When IrSc2O6 (P4_2/mnm) is calculated with Boltzmann equation in r2SCAN, the r2SCAN BTE coherent share of κ_lat at 300 K is 2.53 % and the average phonon linewidth-to-frequency ratio at 300 K from the Boltzmann transport equation with r2SCAN is 1.64 %. When Al2Si4O10(O2) (P-1) is calculated with Boltzmann equation in r2SCAN+rVV10, the r2SCAN BTE coherent share of κ_lat at 300 K is 2.00 %, the max-to-min anisotropy ratio of the phonon thermal conductivity at 300 K from r²SCAN BTE calculations is 12.58, the 300 K lattice thermal conductivity (LTC) in the lowest-κ direction from r2SCAN Boltzmann transport calculations is 2.45 W/m·K, the average phonon linewidth-to-frequency ratio at 300 K from the Boltzmann transport equation with r2SCAN is 1.00 % and the direction-averaged lattice thermal conductivity κ_L at 300 K from dispersion-corrected r2SCAN is 19.74 W/m·K. When In7Ir9S24 (C2/m) is calculated with Boltzmann equation in r2SCAN+rVV10, the r2SCAN BTE coherent share of κ_lat at 300 K is 2.00 %, the max-to-min anisotropy ratio of the phonon thermal conductivity at 300 K from r²SCAN BTE calculations is 1.28, the 300 K lattice thermal conductivity (LTC) in the lowest-κ direction from r2SCAN Boltzmann transport calculations is 8.11 W/m·K, the average phonon linewidth-to-frequency ratio at 300 K from the Boltzmann transport equation with r2SCAN is 0.60 % and the direction-averaged lattice thermal conductivity κ_L at 300 K from dispersion-corrected r2SCAN is 9.4 W/m·K. We ran Boltzmann equation in r2SCAN on parawollastonite (calcium metasilicate) and found that its r2SCAN BTE coherent share of κ_lat at 300 K is 16.95 % and its average phonon linewidth-to-frequency ratio at 300 K from the Boltzmann transport equation with r2SCAN is 1.98 %. We ran Boltzmann equation in r2SCAN on CdAg2GeS4 (Pna2_1) and found that its r2SCAN BTE coherent share of κ_lat at 300 K is 30.15 %, its max-to-min anisotropy ratio of the phonon thermal conductivity at 300 K from r²SCAN BTE calculations is 1.24, its 300 K lattice thermal conductivity (LTC) in the lowest-κ direction from r2SCAN Boltzmann transport calculations is 0.46 W/m·K, its average phonon linewidth-to-frequency ratio at 300 K from the Boltzmann transport equation with r2SCAN is 5.39 % and its average lattice thermal conductivity at 300 K from the Boltzmann transport equation with r2SCAN is 0.51 W/m·K. When Zn2CdO3 (Cc) is calculated with Boltzmann equation in r2SCAN, the r2SCAN BTE coherent share of κ_lat at 300 K is 2.11 %, the max-to-min anisotropy ratio of the phonon thermal conductivity at 300 K from r²SCAN BTE calculations is 1.19, the 300 K lattice thermal conductivity (LTC) in the lowest-κ direction from r2SCAN Boltzmann transport calculations is 9.23 W/m·K, the average phonon linewidth-to-frequency ratio at 300 K from the Boltzmann transport equation with r2SCAN is 1.04 % and the average lattice thermal conductivity at 300 K from the Boltzmann transport equation with r2SCAN is 10.18 W/m·K. When TmO2H2Cl (Pnma) is calculated with Boltzmann equation in r2SCAN+D4, the r2SCAN BTE coherent share of κ_lat at 300 K is 7.00 %, the average lattice thermal conductivity at 300 K from the Boltzmann transport equation with r2SCAN is 5.22 W/m·K, the mean fractional phonon linewidth ⟨Γ/ω⟩ at T = 300 K from vdW-corrected r²SCAN is 5.3 %, the 300 K lattice thermal conductivity (LTC) in the lowest-κ direction from r2SCAN Boltzmann transport calculations is 2.23 W/m·K and the lattice thermal conductivity anisotropy κ_max/κ_min at 300 K (dispersion-corrected r2SCAN) is 3.9. We ran Boltzmann equation in r2SCAN on ZnGeTeO6 (P321) and found that its r2SCAN BTE coherent share of κ_lat at 300 K is 8.49 %, its max-to-min anisotropy ratio of the phonon thermal conductivity at 300 K from r²SCAN BTE calculations is 1.19, its minimum over directions of the r2SCAN lattice thermal conductivity (LTC) at 300 K is 6.50 W/m·K, its average phonon linewidth-to-frequency ratio at 300 K from the Boltzmann transport equation with r2SCAN is 1.53 % and its average lattice thermal conductivity at 300 K from the Boltzmann transport equation with r2SCAN is 6.89 W/m·K. When MgBe4Se5 (P21) is calculated with Boltzmann equation in r2SCAN+rVV10, the r2SCAN BTE coherent share of κ_lat at 300 K is 0.75 %, the max-to-min anisotropy ratio of the phonon thermal conductivity at 300 K from r²SCAN BTE calculations is 1.23, the lattice thermal conductivity along the least conductive direction at 300 K (dispersion-corrected r2SCAN) is 21 W/m·K, the average phonon linewidth-to-frequency ratio at 300 K from the Boltzmann transport equation with r2SCAN is 0.46 % and the average lattice thermal conductivity at 300 K from the Boltzmann transport equation with r2SCAN is 23.22 W/m·K. When MgCdGe2As4 (I-4) is calculated with Boltzmann equation in r2SCAN+rVV10, the r2SCAN BTE coherent share of κ_lat at 300 K is 0.88 %, the max-to-min anisotropy ratio of the phonon thermal conductivity at 300 K from r²SCAN BTE calculations is 1.07, the 300 K lattice thermal conductivity (LTC) in the lowest-κ direction from r2SCAN Boltzmann transport calculations is 8.06 W/m·K, the average phonon linewidth-to-frequency ratio at 300 K from the Boltzmann transport equation with r2SCAN is 0.87 % and the direction-averaged lattice thermal conductivity κ_L at 300 K from dispersion-corrected r2SCAN is 8.4 W/m·K. When AuCuAs2Te2 (P2_1/c) is calculated with Boltzmann equation in r2SCAN+rVV10, the r2SCAN BTE coherent share of κ_lat at 300 K is 6.40 %, the max-to-min anisotropy ratio of the phonon thermal conductivity at 300 K from r²SCAN BTE calculations is 2.25, the 300 K lattice thermal conductivity (LTC) in the lowest-κ direction from r2SCAN Boltzmann transport calculations is 0.96 W/m·K, the average phonon linewidth-to-frequency ratio at 300 K from the Boltzmann transport equation with r2SCAN is 1.68 % and the average lattice thermal conductivity at 300 K from the Boltzmann transport equation with r2SCAN is 1.63 W/m·K. We ran Boltzmann equation in r2SCAN+rVV10 on ordered Hg0.25Cd0.5Zn0.25Se (Pmn2_1) and found that its r2SCAN BTE coherent share of κ_lat at 300 K is 9.18 %, its max-to-min anisotropy ratio of the phonon thermal conductivity at 300 K from r²SCAN BTE calculations is 1.15, its 300 K lattice thermal conductivity (LTC) in the lowest-κ direction from r2SCAN Boltzmann transport calculations is 1.18 W/m·K, its mean fractional phonon linewidth ⟨Γ/ω⟩ at T = 300 K from vdW-corrected r²SCAN is 3.9 % and its average lattice thermal conductivity at 300 K from the Boltzmann transport equation with r2SCAN is 1.28 W/m·K.